First-principles data

## 1L-BN on polar 1L-Ga2Se3 (α-In2Se3 type), √7×√7 on √3×√3 cells, rotated by 11°, the polar layer strained to fit, the polar layer's dipole towards BN, which lies on its fourfold side
optB86b-vdW results
remark: not checked against measurements
interlayer binding energy: 18.01 meV/Å²
interlayer spacing between the facing atomic planes: 3.460 Å
electrostatic potential step (vacuum above minus below): 1.249 V

## reaction Ir(EtCp)(cod)* → Ir(cod)* + (EtCp)* on Ir(111) precovered with 3.7 NH per nm², 1.61 nm² cell, cod: 1,5-cyclooctadiene
RPBE//rev-vdW-DF2 results
remark: the search may have missed a lower arrangement of the layer; any barrier to entering the layer is left out; the saddle is mainly another motion than the bond's breaking
energy of the transition state relative to the gas-phase reactant: 2.35 eV

## aqueous cleavage of the Si-O bond of Si(OSi(OH)3)(OH)2-OSi(OH)3 (a cluster model of SiO2) by HF with H3O⁺, 3 extra explicit H2O, [preassociated etchant] = 1 M, associative mechanism
LC-ωPBE-D3(BJ)/SMD//B3LYP-D4 results
remark: this method missed its lab check; the change with temperature is unreliable
log10 of the Eyring rate per bond in s⁻¹ (80 °C, 1 mol/L of preassociated etchant): 2.3

## non-crystalline InGaZnO4, O atom (bonded to 1 In, 1 Ga and 1 Zn; 2.89 Å from the defect) at interstitial H (charge +1; as a hydroxyl; nearest metals Ga at 2.3 Å, Ga at 2.4 Å, Zn at 2.6 Å, Zn at 2.6 Å and Ga at 2.9 Å)
r²SCAN results
remark: such values missed their lab check; a learned potential made the glass
quadrupole coupling C_Q of ¹⁷O: 4.74 MHz
field-gradient asymmetry η: 0.86

## the reaction Mo(NH)F6* → Mo(NH)F5* + F* on Mo/N-terminated β-Mo2N(001)
harmonic transition-state theory on r2SCAN+rVV10//rev-vdW-DF2 results
remark: the same calculation in rev-vdW-DF2 missed its lab check on barriers; may include the slab's own magnetism
log10 of the forward rate constant in s⁻¹ (200 °C): 11.0
log10 of the forward rate constant in s⁻¹ (300 °C): 11.3
log10 of the forward rate constant in s⁻¹ (400 °C): 11.5
log10 of the backward rate constant in s⁻¹ (300 °C, per site at unit coverages): -1.4

## tetragonal (P42/nmc) ZrO2 with Se on 1.56% of the anion sites, σ = 0, Zr32O63Se supercell
r2SCAN+rVV10 results
remark: not checked against measurements; the tetragonal cell is distorted, and is tetragonal only on average
calculated band gap (counting any defect levels): 3.64 eV

## orthorhombic titanium disilicide (TiSi2) (Fddd), Sn impurity, Δμi ≤ 0 and vacancy E_f ≥ 0 as the only bounds on the rich limits, no limits from other compounds
PBEsol on r2SCAN geometries results
remark: not checked against measurements
equilibrium activation energy of diffusion as an interstitial, from its most stable site (Ti-rich): 4.98 eV
equilibrium activation energy of diffusion as an interstitial, from its most stable site (Si-rich): 3.98 eV

## Si + Sb system (two neutral atoms in free space), lowest state found, E(AB) − E(A) − E(B)
scalar-relativistic PBE0 results
remark: not checked against measurements
interaction energy (1.3 Å apart): 34.30 eV
interaction energy (1.4 Å apart): 22.49 eV
interaction energy (1.5 Å apart): 14.13 eV
interaction energy (1.6 Å apart): 8.201 eV
interaction energy (1.8 Å apart): 1.267 eV
interaction energy (2 Å apart): -1.687 eV

## CoSi2 (Fm-3m), Sb on Si's site
r²SCAN results
remark: not checked against measurements
formation energy relative to that of Sb's most stable site (extreme Co-rich limit, where a native defect costs no energy): 0.00 eV
formation energy relative to that of Sb's most stable site (extreme Si-rich limit, where a native defect costs no energy): 0.00 eV
formation energy relative to that of Sb's most stable site (chemical potentials midway between their two extremes): 0.00 eV

## α-molybdenum(IV) telluride, Nb-for-Mo substitution (NbMo)
HSE06 results
remark: this method missed its lab check
highest stable charge: 0.00 e
lowest stable charge: -1 e

## Si(111):F with one F per top Si, etch step (*Si)3Si• + CHF3(g) → (*Si)3SiF + CHF2(g) (the dangling bond taking F from CHF3), surface unit cell of 1.15 nm²
transition-state theory on HSE06-D3(BJ)//r2SCAN+rVV10 results
remark: this method missed its lab check on barriers; semilocal DFT tends to lower or remove radicals' barriers
log10 of the rate of crossing the barrier in s⁻¹ (from the gas at 1 Torr, per free site, 25 °C): -14.1
log10 of the rate of crossing the barrier in s⁻¹ (from the gas at 1 Torr, per free site, 250 °C): -6.7
log10 of the rate of crossing the barrier in s⁻¹ (from the gas at 1 Torr, per free site, 600 °C): -2.6
log10 of the rate constant of crossing the barrier in s⁻¹ (from the adsorbed state, 25 °C): -6.0
log10 of the rate constant of crossing the barrier in s⁻¹ (from the adsorbed state, 250 °C): 2.1

## As + Xe system (two neutral atoms in free space), sign convention: + for a positive Xe end, state: lowest found
scalar-relativistic r2SCAN results
dipole moment (0.7 Å apart): 0.05 D
dipole moment (0.8 Å apart): 0.20 D
dipole moment (0.9 Å apart): 0.95 D
dipole moment (1 Å apart): 1.54 D
dipole moment (1.1 Å apart): 1.90 D
dipole moment (1.2 Å apart): 2.12 D